Computed values

Compound & Case & Functional & Remark & Result \\
\hline
amorphous In-Ga-Zn-O (In:Ga:Zn = 2:3:1) & O atom (bonded to 1 In and 2 Ga; to 1 In and 2 Zn without the defect; 2.78 Å from the defect) at interstitial H (charge -1; as H on metal; nearest metals Zn at 1.6 Å, Zn at 1.8 Å, In at 2.6 Å, Ga at 3.1 Å and Ga at 3.4 Å) & r²SCAN & not checked against measurements; a learned potential made the glass; usually not the lowest form at this charge; includes a lasting rearrangement of the glass; without the cell's charged background, about 0.2 eV higher per unit of positive charge; with the core hole its sign may differ & initial-state O 1s core-level binding energy shift relative to the O average in the defect-free film -0.51 eV; initial-state O 1s core-level binding energy shift relative to the same atom in the defect-free structure -0.20 eV \\
diamond(111), with one H on each top C atom & ordered monolayer of the alkyne C14H26 (C-H* + R-C≡CH → C-CH=CHR*, R = dodecyl), 3.65 molecules per nm², 1 per cell & rev-vdW-DF2 & this kind of calculation missed its lab check; such tilts were far too large & tail-group tilt (from surface normal) 50 degrees \\